Computed values

Formula  Space group  Case  Method  Result
NbRu₅CuAl₅  I4̄m2, No. 119  -  HSEsol+SOC  density of states within about 0.4 eV of the Fermi level 0.235 states/eV per atom
Sn2CdS3  I4/mmm  I4/mmm order  r²SCAN+D3(BJ)  density of states within about 0.4 eV of the Fermi level 0.061 states/eV per atom
CoNi8CuSn2  P3m1  -  PBEsol  density of states within about 0.4 eV of the Fermi level 1.103 states/eV per atom; spin polarisation near the Fermi level -34.75 %; largest spin moment on one atom 1.914 μB
Co₅Cu₂Ag₇  P4/mmm, No. 123  -  LDA  density of states within about 0.4 eV of the Fermi level 1.050 states/eV per atom; spin polarisation near the Fermi level -72.57 %; largest spin moment on one atom 1.689 μB